Pd3Ga4 in R-3m, #166 was studied in r²SCAN, where its formation energy equals -0.52 eV/atom.
rock salt yttrium(III) phosphide was studied in r2SCAN+rVV10, where its magnetic moment equals 0.00 μB/atom.
Within VASP (r2SCAN), silicon doped with 1×10¹³ cm⁻³ of arsenic at a strain of −0.3% is found to have a binding energy of 39.6 meV, a rms radius of 2.87 nm and a freeze-out temperature of 40.8 K.
CaTiBr6(001) surface in C2, #5 was studied in r2SCAN+rVV10, where its semilocal ionisation energy equals 7.26 eV and its semilocal electron affinity equals 5.57 eV.
tungsten(VI) dioxydibromide in Pmc21, #26 was studied in r2SCAN+D4, where its theoretical band gap equals 1.45 eV.
Within HSE (33% exact exchange) defect energies in mass action, zinc-doped GaAs with a dopant concentration of 10^20.7 cm⁻³, annealed at 500 °C after growth at 1000 °C, an anion share of 0.83 and a hydrogen partial pressure of 10^−2 bar is found to have a log10 of the holes per cm³ of 20.49, a log10 of the solubility per cm³ of 20.16 and a supersaturation of 0.265 eV.
half-Heusler LuNiSb in F-43m, #216 was studied in r²SCAN, where its magnetic moment equals 0.00 μB/atom.
IrBO3 in R-3c, #167 was studied in HSE06, where its theoretical least direct gap equals 3.56 eV.
Within our DFT code (PBE, 216 sites), NV⁻ in (−0.8, −0.8, 0)%-strained diamond with a back-site germanium impurity is found to have a zero-field splitting D of 2247 MHz.
Within r²SCAN, Th2Rh2Pb in Immm, #71 is found to have a density of 12.61 g/cm³, an energy above competing phases of 129 meV/atom, a cohesive energy of 5.86 eV/atom and a states at Fermi level of 0.36 per eV per atom.
Within HSE06 level and multiphonon plus radiative capture, with detailed balance, AlN:(Na–O) is found to have a DLTS peak temperature of 833 K.
In experiments on RbLuO2 (R-3m), the density is 7.6 g/cm³. RbLuO2 in R-3m, #166 was studied in r²SCAN, where its density equals 7.42 g/cm³, its energy above competing phases equals -104 meV/atom and its cohesive energy equals 5.60 eV/atom.
Within r²SCAN, Y2RuPd(110) surface in Fm-3m, #225 is found to have a work function of 3.56 eV.
La2GdAcO6 in P21, #4 was studied in r²SCAN, where its formation energy equals -3.62 eV/atom.
(Cd, Te) co-doped AlAs–20% GaAs (10^19 cm⁻³ Cd, 10^18.7 cm⁻³ Te) grown at 900 °C and anion share 0.85 was studied in our DFT code (r2SCAN) (remark: in holes, at the solubility limit), where its log10 of the doping limit per cm³ equals 18.48.
Within r2SCAN+rVV10, α-calcium silicon nitride is found to have a density of 3.35 g/cm³ and a cohesive energy of 5.65 eV/atom.
As measured, RbCl (Fm-3m) has a cohesive energy of 151.6 kcal/mol. As measured, RbCl (cubic, Fm-3m) has a density of 2.76 g/cm³ (298 K). RbCl in Pm-3m was studied in r2SCAN+rVV10, where its density equals 3.42 g/cm³, its energy above competing phases equals -357 meV/atom and its cohesive energy equals 3.35 eV/atom.
Cs2LiScBr6 in R-3m was studied in DD-r2SCANH with spin-orbit coupling, where its excess of the least direct gap over the band gap by DD-r2SCANH equals 0.00 eV.
Ra3W2O9 in P63/mmc, #194 was studied in r²SCAN, where its formation energy equals -2.86 eV/atom.
Cu7Ga in Fm-3m, #225 was studied in r²SCAN, where its volume equals 11.8 Å³/atom.
Within GGA-PBE, Th3Sn in Pm-3m, #221 is found to have a magnetic moment of 0.00 μB/atom.
sodium fluoride(10-11) surface in P63/mmc, #194 was studied in r²SCAN (remark: may be polar), where its surface energy equals 1.10 J/m2.
Within r²SCAN, B2 OsAl(310) surface is found to have a work function of 4.37 eV.
a fourfold-coordinated vacancy in HfO2 at Δμ(O) = −4.33 eV was studied in VASP (HSE06 single points, Freysoldt) (remark: Fermi level 2 eV below the conduction edge), where its formation energy equals 2.22 eV.